Relaxed structures from a DFT study of interstitial Cu at the P core of the 90° Shockley partial in InP (F-43m)

They can include metastable forms and reference structures, such as a clean host or a free molecule. Learned potentials proposed many of the starting structures, and made any amorphous part.

The defect in the dipole's cell (CuIn288P288, charge +3, net moment 2 μB), relaxed in r2SCAN:
577
Lattice="20.4103 -20.5032 0.021 22.9027 20.5032 -0.0398 0 0 16.707" pbc="T T T"
P 11.42 -10.686 0.014
P 21.135 -7.272 0.004
P 28.309 -7.248 0.006
In 8.956 -6.401 0.009
In 23.543 -6.411 0.003
In 30.708 -6.417 0.02
P 37.718 -3.943 -0.003
P 8.865 -3.838 0.007
P 23.679 -3.849 0.002
P 30.804 -3.841 0.033
In 18.925 -2.996 0
In 26.086 -3.007 0.002
P 19.316 -0.455 0
P 3.583 -0.446 0.016
In 8.178 0.44 0.036
P 36.858 2.909 -0.018
P 22.054 2.982 -0.007
P 15.004 3.104 -0.01
In 17.383 3.903 -0.001
In 24.465 3.867 -0.011
P 17.441 6.441 0.005
P 24.587 6.416 -0.009
P 31.874 6.375 0.031
In 34.314 7.238 -0.012
In 19.833 7.28 -0.006
In 27.003 7.261 -0.012
P 12.652 9.809 -0.014
P 19.846 9.828 -0.001
P 27.052 9.818 -0.014
In 15.052 10.629 0.03
In 22.24 10.69 -0.016
In 29.471 10.668 -0.001
P 22.193 13.246 -0.024
P 29.445 13.232 -0.024
In 17.409 14.014 -0.007
In 24.595 14.097 -0.031
P 15.02 13.174 0.084
In 28.811 0.494 0.169
In 14.548 0.596 0.202
In 31.915 3.827 0.189
In 33.215 -3.099 0.284
P 33.951 -0.624 0.886
In 12.045 0.634 1.432
P 36.019 -0.645 1.739
P 12.75 -3.724 1.943
In 12.676 -6.315 2.033
In 40.892 0.445 2.028
P 11.433 3.063 2.006
In 6.753 3.904 2.027
In 13.797 3.968 2.045
In 9.063 7.305 2.035
P 20.861 16.635 2.049
In 23.245 17.505 2.038
P 22.89 20.055 2.024
P 17.626 -17.515 2.071
In 20.038 -16.651 2.078
P 19.914 -14.1 2.083
P 27.089 -14.059 2.072
In 15.036 -13.272 2.094
In 22.317 -13.242 2.084
P 15.038 -10.694 2.089
P 22.286 -10.687 2.086
P 29.45 -10.662 2.08
In 31.862 -9.886 2.088
In 10.22 -9.786 2.109
In 17.466 -9.833 2.092
In 24.684 -9.824 2.089
P 17.517 -7.265 2.098
P 24.719 -7.27 2.09
P 31.85 -7.348 2.091
P 10.238 -7.199 2.094
In 19.944 -6.415 2.095
In 27.118 -6.431 2.094
P 20.089 -3.853 2.102
P 27.217 -3.869 2.094
P 5.228 -3.834 2.092
In 36.538 -3.155 2.097
In 29.614 -3.074 2.117
In 7.649 -2.962 2.127
In 22.512 -2.983 2.093
In 15.28 -2.95 2.064
P 30.04 -0.524 2.075
P 15.85 -0.45 2.146
P 22.878 -0.435 2.077
In 4.768 0.435 2.107
In 18.239 0.422 2.124
In 25.293 0.45 2.057
P 4.399 2.977 2.064
P 18.493 2.974 2.089
P 25.693 2.988 2.063
In 35.573 3.721 2.084
In 20.888 3.849 2.089
In 28.137 3.834 2.137
P 35.51 6.311 2.065
P 20.998 6.403 2.085
P 28.24 6.387 2.067
P 13.844 6.493 2.083
In 30.675 7.237 2.138
In 16.254 7.269 2.094
In 23.395 7.278 2.082
P 16.253 9.81 2.113
P 23.436 9.834 2.076
P 30.705 9.812 2.089
In 18.645 10.658 2.09
In 25.844 10.689 2.073
P 18.601 13.208 2.089
P 25.816 13.25 2.061
In 20.985 14.079 2.068
In 28.23 14.105 2.066
In 34.238 -6.549 2.218
P 7.23 -0.412 2.217
P 33.056 2.879 2.281
P 34.189 -4.011 2.403
In 32.362 0.414 2.633
P 12.185 -0.405 3.85
P 39.601 -0.443 4.038
In 37.123 0.421 3.974
In 11.61 -2.912 4.092
In 1.155 0.434 4.141
In 28.815 0.405 4.108
P 14.904 2.981 4.124
P 36.87 2.961 4.146
P 7.915 3.126 4.144
In 39.308 3.836 4.122
In 10.302 3.976 4.097
P 10.261 6.503 4.123
P 29.508 13.298 4.149
In 24.584 14.084 4.147
P 24.455 16.64 4.131
In 19.661 17.519 4.123
P 21.233 -17.522 4.168
In 23.624 -16.651 4.171
P 16.283 -14.109 4.173
P 23.507 -14.104 4.174
In 18.703 -13.25 4.173
In 25.896 -13.243 4.172
P 11.425 -10.691 4.189
P 18.68 -10.691 4.175
P 25.856 -10.696 4.176
In 28.249 -9.864 4.174
In 13.838 -9.78 4.169
In 21.093 -9.836 4.176
P 21.14 -7.277 4.178
P 28.252 -7.326 4.182
P 13.865 -7.194 4.151
In 30.667 -6.601 4.192
In 16.316 -6.379 4.185
In 23.544 -6.412 4.179
In 9.031 -6.283 4.185
P 30.652 -4.077 4.182
P 23.68 -3.854 4.178
P 37.729 -3.912 4.195
P 16.429 -3.813 4.195
P 9.059 -3.671 4.184
In 3.952 -3.007 4.172
In 18.896 -2.979 4.188
In 26.08 -2.993 4.182
P 3.563 -0.46 4.157
P 19.322 -0.442 4.248
P 26.423 -0.443 4.152
In 14.642 0.422 4.205
In 21.747 0.435 4.203
P 29.364 2.926 4.195
P 22.075 2.981 4.169
In 17.307 3.829 4.168
In 24.489 3.861 4.164
P 31.88 6.346 4.241
P 17.404 6.384 4.181
P 24.607 6.417 4.161
In 19.801 7.245 4.173
In 34.314 7.228 4.161
In 12.662 7.308 4.171
In 27.024 7.275 4.161
P 12.645 9.841 4.175
P 19.832 9.798 4.173
P 27.079 9.841 4.153
In 15.06 10.614 4.209
In 22.225 10.671 4.165
In 29.499 10.718 4.169
P 22.185 13.227 4.156
In 17.409 14.036 4.181
In 8.269 0.62 4.315
P 15.04 13.15 4.258
In 31.857 3.773 4.354
In 32.942 -3.134 4.472
P 32.263 -0.642 5.108
In 10.965 0.632 5.797
P 30.201 -0.641 5.977
P 36.157 -0.509 6.111
In 40.842 0.43 6.133
In 4.669 0.44 6.25
P 4.394 2.987 6.241
P 11.425 3.09 6.192
In 13.844 3.883 6.235
In 28.114 3.858 6.244
P 13.831 6.43 6.247
P 35.564 6.397 6.247
In 9.066 7.298 6.223
In 23.396 7.266 6.25
P 23.436 9.823 6.249
In 25.845 10.677 6.242
P 25.812 13.237 6.233
In 20.983 14.086 6.239
In 28.224 14.09 6.232
P 20.855 16.646 6.213
In 23.24 17.514 6.214
P 22.874 20.065 6.177
P 17.615 -17.523 6.254
In 20.029 -16.661 6.259
P 19.907 -14.106 6.265
P 27.088 -14.06 6.27
In 15.079 -13.226 6.262
In 22.312 -13.249 6.266
P 15.057 -10.66 6.254
P 22.28 -10.693 6.268
P 29.452 -10.667 6.264
In 31.859 -9.871 6.292
In 10.22 -9.785 6.276
In 17.484 -9.821 6.263
In 24.677 -9.831 6.264
P 17.532 -7.261 6.259
P 24.711 -7.278 6.269
P 31.853 -7.334 6.304
P 10.237 -7.197 6.272
In 19.956 -6.411 6.266
In 27.111 -6.449 6.273
In 12.674 -6.318 6.26
P 5.218 -3.853 6.252
P 20.102 -3.855 6.265
P 27.197 -3.895 6.273
P 12.74 -3.725 6.26
In 29.592 -3.133 6.253
In 36.527 -3.057 6.261
In 7.636 -2.975 6.252
In 22.524 -2.983 6.27
In 15.248 -2.925 6.303
P 7.069 -0.455 6.292
P 22.926 -0.442 6.278
In 18.086 0.43 6.317
In 25.332 0.458 6.269
P 18.472 2.97 6.259
P 25.678 3 6.255
In 20.88 3.838 6.252
In 35.653 3.84 6.271
In 6.756 3.903 6.263
P 20.995 6.395 6.257
P 28.228 6.413 6.252
In 16.236 7.247 6.271
In 30.658 7.264 6.3
P 16.247 9.79 6.293
P 30.702 9.833 6.262
In 18.642 10.642 6.261
P 18.606 13.191 6.257
In 34.248 -6.537 6.358
P 15.611 -0.38 6.413
P 33.232 2.933 6.429
P 34.21 -3.994 6.462
In 33.878 0.457 6.779
P 10.538 -0.473 8.064
In 37.388 0.396 8.149
In 29.121 0.443 8.198
P 21.23 -17.526 8.349
In 25.896 -13.202 8.35
In 13.847 -9.805 8.349
P 13.896 -7.231 8.329
P 37.719 -3.94 8.332
P 16.482 -3.846 8.35
In 3.977 -2.994 8.347
In 11.286 -2.953 8.262
P 39.774 -0.461 8.264
P 26.639 -0.432 8.268
In 1.142 0.427 8.327
In 21.742 0.434 8.349
P 36.89 2.926 8.335
P 7.939 2.997 8.324
P 22.054 2.981 8.346
P 29.389 2.981 8.298
P 15.003 3.105 8.343
In 39.303 3.849 8.315
In 10.283 3.946 8.297
In 24.468 3.862 8.337
P 24.591 6.415 8.342
P 10.254 6.476 8.308
In 34.311 7.244 8.336
In 12.66 7.275 8.336
In 19.833 7.281 8.347
In 27.007 7.268 8.339
P 27.052 9.825 8.337
In 22.24 10.691 8.337
P 22.194 13.247 8.329
P 29.445 13.236 8.33
In 17.407 14.016 8.34
In 24.596 14.097 8.321
P 24.471 16.656 8.303
In 19.662 17.486 8.307
In 23.621 -16.655 8.354
P 16.285 -14.097 8.354
P 23.516 -14.1 8.354
In 18.705 -13.241 8.355
P 11.423 -10.678 8.368
P 18.679 -10.681 8.356
P 25.877 -10.656 8.353
In 21.093 -9.826 8.356
In 28.277 -9.812 8.351
P 21.141 -7.266 8.359
P 28.307 -7.26 8.361
In 8.957 -6.399 8.364
In 16.339 -6.404 8.352
In 23.549 -6.402 8.359
In 30.71 -6.435 8.382
P 30.794 -3.871 8.372
P 8.866 -3.836 8.362
P 23.699 -3.84 8.357
In 18.93 -2.992 8.36
In 26.105 -2.962 8.354
P 19.325 -0.453 8.361
P 3.584 -0.446 8.371
In 8.178 0.44 8.39
In 31.866 3.787 8.448
In 17.382 3.905 8.352
P 17.44 6.443 8.359
P 31.884 6.36 8.378
P 12.648 9.811 8.35
P 19.846 9.828 8.352
In 15.052 10.621 8.38
In 29.472 10.673 8.352
P 15.022 13.164 8.427
In 33.202 -3.106 8.614
In 14.546 0.597 8.558
P 33.976 -0.638 9.189
In 12.044 0.635 9.787
P 36.033 -0.648 10.067
P 12.75 -3.724 10.298
P 30.084 -0.491 10.339
P 17.625 -17.515 10.437
In 20.037 -16.651 10.44
P 19.914 -14.099 10.441
P 27.089 -14.058 10.428
In 15.035 -13.271 10.442
In 22.318 -13.239 10.44
P 15.041 -10.692 10.442
P 22.289 -10.685 10.442
P 29.448 -10.66 10.44
In 17.469 -9.83 10.446
In 24.687 -9.818 10.443
P 24.727 -7.264 10.444
P 10.239 -7.198 10.449
In 19.951 -6.41 10.45
In 27.124 -6.412 10.442
In 12.676 -6.314 10.389
P 27.241 -3.853 10.439
P 5.227 -3.833 10.447
In 36.548 -3.158 10.435
In 22.533 -2.973 10.444
In 15.28 -2.949 10.419
P 22.947 -0.431 10.423
In 25.397 0.441 10.36
In 40.881 0.443 10.37
P 4.4 2.977 10.421
P 18.491 2.976 10.442
P 25.691 2.99 10.41
P 11.433 3.064 10.36
In 35.553 3.72 10.412
In 28.133 3.838 10.39
In 6.753 3.905 10.383
In 20.887 3.852 10.438
In 13.797 3.969 10.399
P 35.512 6.311 10.411
P 20.998 6.405 10.438
P 28.233 6.398 10.419
P 13.845 6.493 10.439
In 9.063 7.308 10.392
In 16.255 7.271 10.448
In 23.396 7.279 10.43
P 23.436 9.835 10.428
P 30.707 9.813 10.44
In 18.645 10.659 10.442
In 25.844 10.691 10.424
P 18.6 13.209 10.438
P 25.815 13.252 10.415
In 20.984 14.081 10.42
In 28.229 14.106 10.42
P 20.858 16.637 10.398
In 23.242 17.505 10.39
P 22.882 20.055 10.375
In 31.857 -9.876 10.454
In 10.22 -9.786 10.462
P 17.523 -7.262 10.453
P 31.842 -7.336 10.468
P 20.106 -3.848 10.457
In 7.649 -2.962 10.482
In 29.64 -3.03 10.451
P 15.85 -0.449 10.5
In 4.768 0.435 10.462
In 18.238 0.424 10.478
In 30.668 7.235 10.465
P 16.252 9.812 10.468
In 34.242 -6.569 10.56
P 7.229 -0.412 10.572
P 33.039 2.894 10.577
P 34.206 -4.036 10.713
In 32.414 0.416 10.898
P 12.183 -0.405 12.204
In 37.117 0.408 12.31
In 11.608 -2.912 12.446
P 39.599 -0.445 12.386
In 28.893 0.426 12.383
P 21.235 -17.522 12.526
In 23.626 -16.648 12.527
P 16.27 -14.119 12.526
P 23.51 -14.1 12.529
In 18.694 -13.255 12.528
In 25.898 -13.234 12.527
P 11.423 -10.702 12.542
P 18.678 -10.695 12.529
P 25.861 -10.686 12.531
In 13.836 -9.787 12.522
In 21.093 -9.834 12.531
In 28.252 -9.845 12.53
P 21.148 -7.275 12.532
P 28.254 -7.303 12.537
P 13.865 -7.199 12.505
In 16.316 -6.382 12.538
In 23.554 -6.404 12.533
In 9.03 -6.283 12.539
P 37.726 -3.916 12.542
P 16.431 -3.815 12.548
P 23.706 -3.846 12.531
P 9.059 -3.672 12.538
In 3.949 -3.007 12.526
In 18.9 -2.978 12.536
In 26.112 -2.979 12.53
P 3.558 -0.46 12.51
P 26.494 -0.433 12.497
In 1.148 0.433 12.493
In 21.766 0.431 12.527
P 36.826 2.944 12.493
P 14.905 2.981 12.477
P 22.07 2.98 12.519
P 29.323 2.964 12.503
P 7.917 3.127 12.498
In 17.308 3.832 12.521
In 39.28 3.826 12.481
In 24.481 3.863 12.493
In 10.303 3.977 12.452
P 17.404 6.387 12.536
P 24.606 6.419 12.511
P 10.263 6.505 12.478
In 19.802 7.247 12.525
In 34.307 7.216 12.503
In 12.663 7.31 12.526
In 27.021 7.282 12.501
P 12.646 9.844 12.532
P 19.831 9.8 12.526
P 27.077 9.846 12.509
In 22.225 10.672 12.518
In 29.499 10.715 12.518
P 22.183 13.229 12.509
P 29.508 13.296 12.503
In 17.409 14.033 12.531
In 24.583 14.084 12.502
P 24.451 16.64 12.484
In 19.658 17.516 12.474
In 30.657 -6.541 12.559
P 30.646 -4.004 12.558
P 19.334 -0.443 12.593
In 14.64 0.422 12.558
In 31.808 3.776 12.629
P 31.871 6.345 12.58
In 15.061 10.617 12.565
P 15.038 13.153 12.615
In 8.269 0.621 12.669
In 32.99 -3.172 12.775
P 32.456 -0.671 13.296
P 30.459 -0.453 14.248
In 10.965 0.632 14.151
P 36.235 -0.524 14.488
In 40.833 0.426 14.487
P 11.427 3.09 14.546
In 28.076 3.873 14.546
P 22.869 20.065 14.53
P 17.604 -17.526 14.605
In 20.023 -16.661 14.611
P 19.906 -14.105 14.618
P 27.091 -14.056 14.623
In 15.046 -13.266 14.614
In 22.313 -13.243 14.619
P 15.04 -10.691 14.606
P 22.289 -10.684 14.621
P 29.454 -10.659 14.616
In 31.858 -9.856 14.643
In 10.22 -9.791 14.626
In 17.47 -9.838 14.615
In 24.688 -9.811 14.618
P 17.526 -7.274 14.612
P 24.735 -7.251 14.624
P 10.235 -7.203 14.625
In 19.951 -6.418 14.617
In 27.138 -6.396 14.627
In 12.673 -6.322 14.612
P 5.217 -3.854 14.605
P 20.101 -3.86 14.614
P 27.267 -3.824 14.631
P 12.739 -3.728 14.613
In 36.54 -3.078 14.623
In 7.634 -2.975 14.605
In 22.524 -2.988 14.61
In 29.667 -2.976 14.643
P 7.068 -0.455 14.645
P 22.922 -0.443 14.617
In 4.668 0.44 14.602
In 25.317 0.474 14.56
P 4.397 2.988 14.594
P 18.473 2.97 14.611
P 25.657 3.008 14.602
In 20.881 3.838 14.603
In 35.575 3.762 14.624
In 6.758 3.906 14.616
In 13.846 3.881 14.588
P 35.517 6.334 14.599
P 13.834 6.428 14.599
P 20.995 6.395 14.61
P 28.219 6.419 14.604
In 9.068 7.304 14.576
In 16.237 7.25 14.626
In 23.395 7.266 14.599
In 30.652 7.258 14.638
P 23.435 9.823 14.603
P 30.7 9.827 14.615
In 18.642 10.644 14.615
In 25.844 10.676 14.598
P 18.604 13.193 14.612
P 25.81 13.236 14.588
In 20.982 14.087 14.593
In 28.223 14.088 14.585
P 20.85 16.646 14.568
In 23.235 17.514 14.568
P 31.853 -7.315 14.653
In 34.253 -6.527 14.72
In 15.247 -2.927 14.653
In 18.088 0.429 14.659
P 16.248 9.794 14.65
P 34.209 -3.984 14.823
P 15.612 -0.381 14.762
P 33.031 2.795 14.793
In 33.934 0.362 15.121
Cu 30.732 1.546 15.3
P 10.537 -0.474 16.417
In 37.406 0.386 16.545
In 11.286 -2.954 16.614
P 39.789 -0.463 16.632
P 26.479 -0.443 16.645
P 29.392 2.994 16.621
In 10.284 3.946 16.649
P 21.232 -17.526 16.697
In 23.622 -16.653 16.704
P 16.272 -14.105 16.707
P 23.517 -14.098 16.705
In 18.696 -13.247 16.706
In 25.897 -13.198 16.701
P 18.672 -10.687 16.708
P 25.88 -10.65 16.706
In 13.845 -9.813 16.701
In 21.087 -9.831 16.707
In 28.279 -9.804 16.702
P 13.893 -7.238 16.68
In 16.335 -6.408 16.703
P 16.477 -3.85 16.7
In 3.976 -2.994 16.699
In 1.141 0.426 16.678
In 21.728 0.437 16.684
P 7.94 2.997 16.676
In 39.284 3.842 16.661
P 10.256 6.476 16.659
In 12.662 7.273 16.684
P 24.47 16.656 16.655
In 19.661 17.482 16.668
